DFT results

compound  case  method  remark  NQCC C_Q for ¹⁷O [MHz]
am-InGaZnO4  O atom (bonded to 2 In, 1 Ga and 1 Zn; 2.63 Å from the defect) at interstitial H (charge -1; as H on metal; nearest metals In at 2.1 Å, In at 2.1 Å, Zn at 2.7 Å, Ga at 2.7 Å and In at 2.7 Å)  LAK on r2SCAN geometries  such values missed their lab check; a learned potential made the glass; usually not the lowest form at this charge  4.17